Q: What does r2SCAN give for the potassium magnesium chloride KMgCl3 [P4/mbm, #127]?
A: The ion-clamped dielectric constant is 2.67, the min ω_opt(Γ) is 47 cm-1, the wavenumber of the highest vibrational mode at the Brillouin zone center with TO–LO splitting is 349 cm-1 and the mean polar phonon frequency is 69 cm-1.

Q: What does r2SCAN give for TaWO5(ClO2) [P-1, #2]?
A: The ion-clamped dielectric constant is 4.52.